{"formula": "amorphous HfO2 between W(110) electrodes", "case": "model's only Hf atom bonded to four O and three W in the amorphous HfO2 in a stack", "xc": "PBEsol on r²SCAN geometries", "remark": "atoms' shifts narrowly missed their lab check; one small model of the interface; the stack has a lower, rebuilt form; the shift's zero is unsure by a few tenths of an eV; the frozen core made Hf's shifts 21% too large in test molecules", "initial-state Hf 4f binding-energy shift (relative to the mean line 3 to 5.5 Å from the metal in the amorphous HfO2) [eV]": -0.22}
{"formula": "monoclinic HfO2(001) between TaC(001) electrodes", "case": "model's only Hf atom bonded to four O and one C in the monoclinic HfO2(001) in a stack", "xc": "PBEsol on r²SCAN geometries", "remark": "atoms' shifts narrowly missed their lab check; one small model of the interface; the shift's zero is unsure by a few tenths of an eV; the frozen core made Hf's shifts 21% too large in test molecules", "initial-state Hf 4f binding-energy shift (relative to the mean line 3 to 5.5 Å from the metal in the monoclinic HfO2(001)) [eV]": 0.06}